Calculated properties

CaHOAt (010) surface in C2/m, #12, 8.3 Å film / hybrid DFT (HSE06) / calculated E<sub>g</sub>: 4.3 eV
Ca2AgIn in Fm-3m / HISS / calculated E<sub>g</sub>: 0.0 eV
Hf<sub>4</sub>CN (110) surface in I4<sub>1</sub>md, #109, 5.3 Å film / hybrid DFT (HSE06) / calculated E<sub>g</sub>: 0.0 eV
SrO<sub>2</sub> (110) surface in Immm, #71, 9.1 Å film / PBEsol+D3(BJ) / calculated E<sub>g</sub>: 2.4 eV
TaW<sub>2</sub>Mo (110) surface in P4mm, #99, 9.0 Å film / SG4 / calculated E<sub>g</sub>: 0.0 eV
CaAg<sub>2</sub>GeF<sub>8</sub> (010) surface in Cmmm, #65, 7.6 Å film / DFT-PBEsol / calculated E<sub>g</sub>: 1.9 eV
Mn<sub>2</sub>Fe (100) surface in C2/m, #12, 4.3 Å film / DFT-PBEsol / calculated E<sub>g</sub>: 0.0 eV
BaCo<sub>2</sub>B<sub>2</sub> (101) surface in I4/mmm, #139, 13.7 Å film / DFT (r2SCAN) / calculated E<sub>g</sub>: 0.0 eV
MgPt<sub>2</sub>Al (100) surface in I4/mmm, #139, 10.2 Å film / hybrid DFT (HSE06) / calculated E<sub>g</sub>: 0.0 eV
WIrRh in P21/m, (010) surface, 8.7 Å film / HISS / calculated E<sub>g</sub>: 0.0 eV
HfZrTa<sub>2</sub>Sn<sub>2</sub> in Fmm2, #42 / hybrid DFT (HSE06) / calculated E<sub>g</sub>: 0.0 eV
Ca<sub>2</sub>PbSnO<sub>6</sub>, (010)-oriented film, about 12 Å thick (on the ordered crystal's own axes), with S for the outermost O / HSE12 / calculated E<sub>g</sub>: 2.3 eV
RbMgP in P4/nmm / HSE12 / calculated E<sub>g</sub>: 2.5 eV
GaAlBAs<sub>3</sub> (100) surface in Imm2, #44, 7.5 Å film / DFT (LDA) (remark: doubtful: the gap is so narrow that the bands may be crossed or inverted) / calculated E<sub>g</sub>: 0.1 eV
Ti<sub>2</sub>Co<sub>3</sub>Pt<sub>3</sub> in R-3m, #166 / optB88-vdW / calculated E<sub>g</sub>: 0.0 eV
SnZnSSe in R3m, #160, nanosheet, 3 layers / HSE06@PBE / calculated E<sub>g</sub>: 1.6 eV